Simulation summary

Li₂TlBi(111) slab [Fm3̄m, No. 225] / r2SCAN / surface formation energy 0.34 J m⁻²
BaMgO2 [P3121], (01-11) surface / r2SCAN / surface formation energy 1.08 J m⁻²
Cs₅AgO₂Te(201) slab [P4/mmm, No. 123] / r2SCAN (remark: may be polar) / surface formation energy 0.23 J m⁻²
Mg₂SnSiN₄(112) slab [I4̄2m, No. 121] / r2SCAN (remark: may be polar) / surface formation energy 2.56 J m⁻²
Mn₅CuGa₄(110) slab [P4/mmm, No. 123] / r2SCAN / surface formation energy 1.31 J m⁻²
Ti₅Co(111) slab [Cmcm, No. 63], NM calculation / r2SCAN / surface formation energy 2.09 J m⁻²
MgFeGaO4 [Imma], (001) surface / r2SCAN+U / surface formation energy 1.35 J m⁻²
CdAl4Sb4S [I-4], (101) surface / r2SCAN+rVV10 / surface formation energy 0.70 J m⁻²
BaLa₂Se₄(100) slab [I4̄2d, No. 122], a different cut / r2SCAN (remark: may be polar) / surface formation energy 0.78 J m⁻²
Ca₄Rh₇Bi₆(110) slab [Im3̄m, No. 229] / r2SCAN / surface formation energy 1.05 J m⁻²
CsAg₃Se₂(201̄) slab [C2/m, No. 12] / r2SCAN / surface formation energy 0.31 J m⁻²
LiAsO₃(112̄6) slab [R3c, No. 161] / r2SCAN / surface formation energy 0.65 J m⁻²
Mg₄TeSe₃(210) slab [Pmn2₁, No. 31] / r2SCAN+rVV10 / surface formation energy 0.54 J m⁻²
CoAl2O4 [Fd-3m], (100) surface / r2SCAN (remark: may be polar) / surface formation energy 1.88 J m⁻²
Li2InAlS4 [I-4], (100) surface / r2SCAN / surface formation energy 0.80 J m⁻²
Ti₈AlC₄(210) slab [I4/m, No. 87] / r2SCAN / surface formation energy 2.36 J m⁻²